Computed values

## gas-phase reaction Ca(triaz)2 → Ca(triaz) + triaz, triaz: 1,3-diisopropyltriazenido
PBE0-D3(BJ) results
remark: not checked against measurements
BDE at 298 K: 402.4 kJ mol⁻¹
entropy of reaction, ΔS_rxn (T = 298 K, P = 1 bar): 198 J/(mol K)

## gas-phase reaction SiH3(OPh) → SiH3 + OPh
PBE0-D3(BJ) results
remark: not checked against measurements
BDE at 298 K: 366.2 kJ mol⁻¹
entropy of reaction, ΔS_rxn (T = 298 K, P = 1 bar): 165 J/(mol K)

## gas-phase reaction SiCl3(acac) → SiCl2(acac) + Cl, acac: acetylacetonato
CCSD(T)//PBE0-D3(BJ) results
BDE at 298 K: 267.5 kJ mol⁻¹

## gas-phase reaction SeH(OtBu) → SeH + OtBu
r2SCAN-D4//PBE0-D3(BJ) results
remark: not checked against measurements
BDE at 298 K: 202.2 kJ mol⁻¹

## gas-phase reaction In(OMe)3 → In(OMe)2 + OMe
PBE0-D3(BJ) results
remark: not checked against measurements
BDE at 298 K: 250.6 kJ mol⁻¹
entropy of reaction, ΔS_rxn (T = 298 K, P = 1 bar): 163 J/(mol K)

## gas-phase reaction AlH3(py) → AlH3 + pyridine, py: pyridine
ωB97M(2)//PBE0-D3(BJ) results
remark: this method missed its lab check
BDE at 298 K: 124.9 kJ mol⁻¹

## gas-phase reaction Cr(CO)6 → Cr(CO)5 + CO
ωB97M(2)//PBE0-D3(BJ) results
remark: this method missed its lab check
BDE at 298 K: 188.8 kJ mol⁻¹

## gas-phase reaction LaPh3 → LaPh2 + Ph
r2SCAN-D4//PBE0-D3(BJ) results
remark: not checked against measurements
BDE at 298 K: 298.7 kJ mol⁻¹

## gas-phase reaction TaMeCl4 → TaMeCl3 + Cl
ωB97M-V//PBE0-D3(BJ) results
BDE at 298 K: 365.1 kJ mol⁻¹
Gibbs free energy of reaction at 298 K and 1 bar: 321 kJ mol⁻¹
Gibbs free energy of reaction at 500 K and 1 bar: 290 kJ mol⁻¹
Gibbs free energy of reaction at 700 K and 1 bar: 260 kJ mol⁻¹

## the gas-phase reaction GeCl3(OMe) → GeCl3 + OMe
r2SCAN-D4//PBE0-D3(BJ) results
remark: not checked against measurements
BDE at 298 K: 325.6 kJ mol⁻¹

## the gas-phase reaction GaFCl2 → GaFCl + Cl
PBE0-D3(BJ) results
remark: not checked against measurements
BDE at 298 K: 395.4 kJ mol⁻¹
entropy of reaction, ΔS_rxn (T = 298 K, P = 1 bar): 139 J/(mol K)

## gas-phase reaction PF3 → PF2 + F
ωB97M(2)//PBE0-D3(BJ) results
BDE at 298 K: 545.8 kJ mol⁻¹

## the gas-phase reaction Cu(acac)(vtms) → Cu(acac) + SiMe3(vinyl), acac: acetylacetonato, vtms: vinyltrimethylsilane
PBE0-D3(BJ) results
remark: this method missed its lab check
BDE at 298 K: 175.5 kJ mol⁻¹
entropy of reaction, ΔS_rxn (T = 298 K, P = 1 bar): 184 J/(mol K)

## the gas-phase reaction BMe2Et → BMeEt + Me
ωB97M(2)//PBE0-D3(BJ) results
remark: not checked against measurements
BDE at 298 K: 437.3 kJ mol⁻¹

## gas-phase reaction Zr(NHMe)4 → Zr(NHMe)3 + NHMe
PBE0-D3(BJ) results
remark: not checked against measurements
BDE at 298 K: 364.4 kJ mol⁻¹
entropy of reaction, ΔS_rxn (T = 298 K, P = 1 bar): 172 J/(mol K)

## the gas-phase reaction SiH2(AsH3) → SiH2 + AsH3
ωB97M-V//PBE0-D3(BJ) results
remark: not checked against measurements; a species has a lower, rearranged form
BDE at 298 K: 74.3 kJ mol⁻¹
Gibbs free energy of reaction at 298 K and 1 bar: 35 kJ mol⁻¹
Gibbs free energy of reaction at 500 K and 1 bar: 8 kJ mol⁻¹
Gibbs free energy of reaction at 700 K and 1 bar: -17 kJ mol⁻¹